| Crystal | Symmetry | measured | Method | Result |
|---|---|---|---|---|
| intermetallic LaMg₃Ir₂ | #12 | - | r²SCAN | formation energy from the elements -0.5 eV/atom |
| Cd₇P₁₀ (cadmium phosphide) | #43 | - | r²SCAN | energy above the convex hull 21 meV/atom; cohesive energy per atom 2.60 eV/atom; density 4.90 g/cm3 |
| InGeTe₃ | #162 | - | r2SCAN+rVV10 | mean atoms-in-molecules (AIM) basin volume for In 20.3 Å³; mean atoms-in-molecules (AIM) basin volume for Ge 19.8 Å³; mean atoms-in-molecules (AIM) basin volume for Te 39.8 Å³ |
| AgAlSi₂O₆ | #15 | - | r²SCAN | electron DOS mass mde 0.61 m_0; effective DOS Nc (T = 300 K) 1.2e+19 per cm³; energy of the next conduction band above the lowest one 2.48 eV; mh* 3.3 m_0; density-of-states mass md* for holes 3.1 m_0; valence band effective density of states Nv at room temperature 1.4e+20 per cm³ |
| K₂ThS₃ (potassium thorium sulfide) | #12 | - | r2SCAN+rVV10 | occupied S 3p band center relative to the valence band maximum -0.89 eV |
| intermetallic Mo₂Pd₃ | #139 | - | r²SCAN | mean atoms-in-molecules (AIM) basin volume for Mo 13.9 Å³; mean atoms-in-molecules (AIM) basin volume for Pd 15.6 Å³ |
| AlIr₂O₆ (aluminum iridium oxide) | #150 | - | r²SCAN | incompressibility 262 GPa |
| intermetallic CuAgZn₆ | #187 | - | r²SCAN | mean atoms-in-molecules (AIM) basin volume for Cu 13.8 Å³; mean atoms-in-molecules (AIM) basin volume for Ag 17.2 Å³; mean atoms-in-molecules (AIM) basin volume for Zn 13.5 Å³ |
| C₁₄H₂₀N₂O₃S | #2 | - | r2SCAN+rVV10 | electron band mass 29.00 m_0 |
| Cr4TiSe8 | P-3m1 | - | r²SCAN | saturation magnetic polarisation Js 0.51 T; P(EF) 29 % |
| AgNTe₂ | #65 | - | r2SCAN+rVV10 | ħω_p 4.55 eV; rms electron group velocity at EF 9.05 ×10⁵ m/s; resistivity–mean free path product (ρλ) 24.6 ×10⁻¹⁶ Ω m²; largest intraband plasma frequency 6.99 eV; ρλ along the most favorable axis 12.6 ×10⁻¹⁶ Ω m² |
| KCdSbBr6 | P312 | - | HSE06 | calculated energy gap 3.6 eV |
| Ca₅Ni₂As (calcium nickel arsenide) | #140 | - | r²SCAN | absorptive part of the interband relative permittivity at 0.5 eV 30; absorptive part of the interband relative permittivity at 0.75 eV 29; absorptive part of the interband relative permittivity at 1 eV 24; absorptive part of the interband relative permittivity at 1.25 eV 17; absorptive part of the interband relative permittivity at 1.5 eV 11; absorptive part of the interband relative permittivity at 2 eV 11 |
| C32H26CoF6N2O6 | P-1 | - | r2SCAN+rVV10 | energy above the convex hull 281 meV/atom; cohesive energy per atom 5.07 eV/atom; density 1.65 g/cm3 |
| TiMo5 | Cmmm | - | r²SCAN | rigidity modulus 99.9 GPa; Young's modulus (Y) 264 GPa; Poisson's ratio (μ) 0.32; density 9.36 g/cm3; B 243 GPa; universal anisotropy index (5G_V/GR + KV/KR − 6) 0.39 |
| AgCmSe2 | P-421m | - | r2SCAN+rVV10 | energy above the convex hull 7 meV/atom; cohesive energy per atom 4.51 eV/atom; density 8.43 g/cm3; net magnetic moment 0.00 μB per formula unit; energy of formation including the spin-orbit interaction -1.317 eV/atom |
| NdTe2 | P4/nmm | - | r2SCAN+rVV10 | volume-normalised absorption cross-section of a small spherical particle in water over 400–700 nm 11 μm²/μm³; volume-normalised absorption cross-section of a small spherical particle in water over 700–1350 nm 12 μm²/μm³ |
| NiPt4Al | Cmmm | - | r²SCAN | unscreened plasma energy of the conduction electrons 5.67 eV; lowest bare plasma energy over all polarisations 4.50 eV; lowest plasmon energy 16.58 eV; Q_LSP (−ε′/ε″) at 633 nm 0.43; αs (opaque sample) 31 %; daylight transmittance of a 10 nm film 18 % |
| YbHgF4 | P4/mmm | - | r²SCAN | ρλ along the worst axis 73.2 ×10⁻¹⁶ Ω m²; degree of spin polarization of the current 28 % |
| Mg30ZnTiO32 | P4/mmm | - | r2SCAN+U | spin splitting between the valence band edges 3.81 eV; energy separation between the spin-up and spin-down conduction band minima 0.04 eV |
| BiNbO₄ (bismuth niobium oxide) | #88 | BiNbO4 (phase not stated): band gap = 3.5 eV | HSE06 | calculated energy gap 4.0 eV |
| K2PbThTe4 | P2/m | - | HSE06 | calculated smallest direct gap 1.97 eV; calculated Eg^SOC 1.61 eV; calculated Eg^dir (with SOC) 1.82 eV |
| intermetallic FeNiAu₂ | #99 | - | r²SCAN | net magnetic moment μ 1.0 μB per atom |
| intermetallic Co₂ZrGa | #194 | - | r²SCAN | Fermi-level DOS projected onto Co 3d orbitals (per eV per Co atom) 0.48; Fermi-level DOS projected onto Zr 4d orbitals (per eV per Zr atom) 0.59; Fermi-level DOS projected onto Ga 4s orbitals (per eV per Ga atom) 0.033; Fermi-level DOS projected onto Ga 4p orbitals (per eV per Ga atom) 0.40 |